DFT results

Crystal  Case  Method  Remark  BDE(0 K) [eV]
gas-phase dissociation nBuOH → nPr + CH2OH  parent molecule: 1-butanol  r²SCAN-D4//ωB97X-D3(BJ)  not checked against measurements  3.25
gas-phase dissociation HiPr-amd → (CH3)2CHNHC(CH3)NC(CH3)2 + H  parent molecule: N,N'-diisopropylacetamidine  B2GP-PLYP-D3(BJ)//ωB97X-D3(BJ)  not checked against measurements  3.70
reaction SiH3(OH)(g) → SiH3(g) + OH(g)  -  B2GP-PLYP-D3(BJ)//ωB97X-D3(BJ)  not checked against measurements  5.20
gas-phase dissociation P(vinyl)3 → P(vinyl)2 + C2H3  -  r²SCAN-D4//ωB97X-D3(BJ)  not checked against measurements  2.77
gas-phase dissociation SnMe3(OMe) → SnMe3 + OCH3  -  PBE0-D3(BJ)//ωB97X-D3(BJ)  not checked against measurements  3.30
gas-phase dissociation W(tBu)F5 → W(tBu)F4 + F  -  r²SCAN-D4//ωB97X-D3(BJ)  not checked against measurements  4.59
reaction CF3CF=CH2(g) → CF3CFCH(g) + H(g)  parent molecule: 2,3,3,3-tetrafluoropropene  PBE0-D3(BJ)//ωB97X-D3(BJ)  not checked against measurements  4.79
gas-phase dissociation SnMe3(SiCl3) → SnMe3 + SiCl3  -  ωB97M-V//ωB97X-D3(BJ)  not checked against measurements  3.05
gas-phase dissociation SnCl(OMe) → Sn(OMe) + Cl  -  B2GP-PLYP-D3(BJ)//ωB97X-D3(BJ)  not checked against measurements  4.16
gas-phase dissociation Ti(NCO)(OMe)3 → Ti(OMe)3 + NCO  -  B2GP-PLYP-D3(BJ)//ωB97X-D3(BJ)  not checked against measurements  4.62
gas-phase dissociation tBuSH → StBu + H  parent molecule: tert-butanethiol  CCSD(T)//ωB97X-D3(BJ)  not checked against measurements  3.73
Cl atom loss from gaseous InClBr2 to form InBr2  -  B2GP-PLYP-D3(BJ)//ωB97X-D3(BJ)  not checked against measurements  3.56
the gas-phase dissociation AuCl → Au + Cl  -  ωB97M-V//ωB97X-D3(BJ)  not checked against measurements  2.96
gas-phase dissociation AlMe(NH2)2 → AlMe(NH2) + NH2  -  ωB97M-V//ωB97X-D3(BJ)  not checked against measurements  4.71
O atom loss from gaseous AsO2 to form AsO  -  PBE0-D3(BJ)//ωB97X-D3(BJ)  not checked against measurements  3.61
O atom loss from gaseous RhO(OH) to form Rh(OH)  -  B2GP-PLYP-D3(BJ)//ωB97X-D3(BJ)  not checked against measurements  4.37
gas-phase dissociation ZrF4(SMe2) → ZrF3(SMe2) + F  -  PBE0-D3(BJ)//ωB97X-D3(BJ)  not checked against measurements  6.56
gas-phase dissociation AsH(vinyl) → AsH + C2H3  -  ωB97M-V//ωB97X-D3(BJ)  not checked against measurements  3.02
reaction In(NCO)(g) → In(g) + NCO(g)  -  r²SCAN-D4//ωB97X-D3(BJ)  not checked against measurements  4.10
Cl atom loss from gaseous TaF2Cl2 to form TaF2Cl  -  ωB97M-V//ωB97X-D3(BJ)  not checked against measurements  4.17
gas-phase dissociation ZnCl(NMe2) → ZnCl + NMe2  -  B2GP-PLYP-D3(BJ)//ωB97X-D3(BJ)  not checked against measurements  2.85
gas-phase dissociation TiMeCl → TiCl + CH3  -  B2GP-PLYP-D3(BJ)//ωB97X-D3(BJ)  not checked against measurements  2.70
gas-phase dissociation GaMe(SH) → Ga(SH) + CH3  -  PBE0-D3(BJ)//ωB97X-D3(BJ)  not checked against measurements  1.20
the gas-phase dissociation SnBr4 → SnBr3 + Br  -  B2GP-PLYP-D3(BJ)//ωB97X-D3(BJ)  not checked against measurements  2.92